W2SSe3 (Pmn21, orthorhombic), (001)-plane biaxial strain: -2.25%
functional: LDA
hole effective mass (harmonic mean over directions): 0.937 mₑ

HfPtSSe3, nanosheet
functional: r2SCAN
hole effective mass (harmonic mean over directions): 0.327 mₑ

HfZr2TiO8 (Pm, monoclinic), under biaxial strain of +2.4% in the (001) plane, other dimensions fixed
functional: PBEsol
remark: doubtful
hole effective mass (harmonic mean over directions): 1.727 mₑ

TaNbO5 (Pmc21, orthorhombic), under biaxial strain of +3% in the (010) plane, other dimensions fixed
functional: r2SCAN
remark: doubtful
hole effective mass (harmonic mean over directions): 4.934 mₑ

In2GaAlO6 (P-6m2, hexagonal)
functional: RPBE
remark: doubtful
hole effective mass (harmonic mean over directions): 1.963 mₑ

Mg3MnO4 (Pm-3m, cubic), (001)-plane biaxial strain: -1%
functional: PBEsol
remark: doubtful
hole effective mass (harmonic mean over directions): 1.342 mₑ

In2GaAl2P5 (R3m, rhombohedral), (10-10)-plane biaxial strain: +1%
functional: PBEsol
hole effective mass (harmonic mean over directions): 0.236 mₑ
elastic strain energy: 2.048 meV/atom
⟨σ∥⟩ (tension positive): 1.462 GPa

Tl2Al2SSe3 (P3m1), -1.6% uniaxial strain along [1-100]
functional: PBE+D3(BJ)
remark: doubtful
hole effective mass (harmonic mean over directions): 0.407 mₑ

TlSbI4 (Cmmm, orthorhombic)
functional: PBE
hole effective mass (harmonic mean over directions): 0.340 mₑ

InGaAl2O6 (R3, rhombohedral), (0001)-plane biaxial strain: -1.5%
functional: PBEsol
remark: doubtful
hole effective mass (harmonic mean over directions): 1.742 mₑ

wurtzite AlN (P63mc), -2.4% uniaxial strain along [11-20], other dimensions held
functional: r2SCAN+D3(BJ)
hole effective mass (harmonic mean over directions): 0.757 mₑ

Ga3Al2N5 (R3m, rhombohedral)
functional: r2SCAN+D4
hole effective mass (harmonic mean over directions): 0.584 mₑ

AgAu3O2 (R-3m), +1.5% biaxial strain in the (0001) plane, other dimensions held
functional: revPBE
hole effective mass (harmonic mean over directions): 0.473 mₑ
elastic strain energy: 3.810 meV/atom
⟨σ∥⟩ (tension positive): 1.933 GPa

defect chalcopyrite CdAl2Te4 (I-4), -1.5% biaxial strain in the (001) plane
functional: r2SCAN+rVV10
hole effective mass (harmonic mean over directions): 0.300 mₑ

Ga3AlO6 (R3, rhombohedral)
functional: PBE
remark: doubtful
hole effective mass (harmonic mean over directions): 1.504 mₑ

ZrS2 (Pca21, orthorhombic)
functional: RPBE
hole effective mass (harmonic mean over directions): 0.382 mₑ